{"compound": "SnGeCSi5", "space_group": "P1", "system": "neutral Ge-on-C antisite, 32-atom cell", "method": "optB88-vdW", "density of states within about 0.4 eV of the Fermi level [states/eV per atom]": 0.114}
{"compound": "Hf2Ta2TiSe10", "space_group": "P3m1", "system": "neutral selenium vacancy (VSe) (site 9 of 10), 45-atom simulation cell", "method": "rev-vdW-DF2", "density of states within about 0.4 eV of the Fermi level [states/eV per atom]": 0.346}